## the gas-phase dissociative ionization e⁻ + Zn(allyl)Me → ZnMe⁺ + allyl + 2 e⁻
r²SCAN-D4//ωB97X-D3(BJ) results
remark: not checked against measurements
thermochemical threshold energy at 0 K: 9.64 eV

## e + C$_{2}$H$_{5}$ → H + C$_{2}$H$_{4}$+ + 2e (dissociative ionization, gas phase), parent molecule: ethyl radical
CCSD(T)//ωB97X-D3(BJ) results
remark: not checked against measurements
thermochemical threshold energy at 0 K: 11.96 eV

## B incorporated at one Si lattice site in the surface plane of CoSi(100) with mixed Co–Si termination
BEEF-vdW on rescaled rev-vdW-DF2 geometries results
remark: the same calculation in rev-vdW-DF2 missed its lab check on pure metals
segregation energy (from the like site 4.4 Å deep, negative if this site is favored): -0.22 eV

## cubic Sc2O3 (space group Ia-3), vacancy of Sc, in its lowest form at each charge
HSE06 results
remark: the supercell may bias an open shell's anisotropy; not checked against measurements
slope of the formation energy with tensile biaxial strain in the (001) plane (charge 0, minimum over orientations): -99 meV/%
slope of the formation energy with tensile biaxial strain in the (001) plane (charge 0, maximum over orientations): 0 meV/%
slope of the formation energy with tensile strain under uniaxial stress along [110] (charge 0, minimum over orientations): -78 meV/%
slope of the formation energy with tensile strain under uniaxial stress along [110] (charge 0, maximum over orientations): 78 meV/%